1. a free-standing (001) film of 6 cation layers cut from antipolar orthorhombic (Pbca) HfO2, indexed on a 10.0 × 5.2 × 5.0 Å cell, with 5 H2O taken up on each face per 52 Å² cell: one-shot HSE06 on r²SCAN+rVV10 orbitals and geometries (remark: not checked against measurements; some molecules are loosely bound and turn easily; sensitive to the arrangement of H; the k-mesh can miss a band edge) IP (average of both sides) 6.92 eV, average electron affinity (EA) of the top and bottom surfaces 0.92 eV, theoretical electronic band gap (counting any surface states) 6.01 eV
2. vacuum-separated ZrO2 (100) slab containing 6 cation planes and constructed from the antipolar orthorhombic structure (space group Pbca), 10.1 × 5.3 × 5.1 Å cell setting, -1.5% equibiaxial strain, adsorbate-free: one-shot HSE06 on r²SCAN+rVV10 orbitals and geometries (remark: not checked against measurements; the k-mesh can miss a band edge) IP (average of both sides) 8.12 eV, average electron affinity (EA) of the top and bottom surfaces 2.75 eV, theoretical electronic band gap (counting any surface states) 5.37 eV
3. a free-standing (111) film of 5 cation layers cut from polar orthorhombic (Pca21) Hf0.5Zr0.5O2, polar axis c, Hf and Zr in alternate planes, with 4 × (O replaced by 2 F) on each face per 45 Å² cell: r²SCAN+rVV10 (remark: the same calculation in HSE06 missed its lab check; the k-mesh can miss a band edge) bulk-referenced IP on the positive side of the polarization 8.66 eV, E_vac − E_VBM(bulk) at the negative polar surface 9.35 eV